MACE-MPA-0 (machine-learned potential) gives monoclinic Ti2W2C3 (010) in C2/m (thickness t = 7.6 Å) a surface energy of 3.22 J/m². PBEsol gives monoclinic SrSbO2Cl in P21/m a formation energy of -2.13 eV per atom. HSE06 predicts that orthorhombic Mg2MnGaN4 (010) in Pmn21 (thickness t = 11.4 Å) has a calculated band gap of 1.59 eV. HSE06 predicts that Mg2Cd2HgSSe4 in Pm has a calculated band gap of 1.59 eV.